First-principles data

Formula; Space group; Case; Theory; Result
rhombohedral FeScBi2O6; No. 146; 1 + 1 superlattice; DFT (PBE); magnetization M 0.5 μB/atom
SnSb2Te4; -; 2D sheet, two layers, turned 180°, Te over Te; DFT (PBE); computed minimum direct band gap 0.665 eV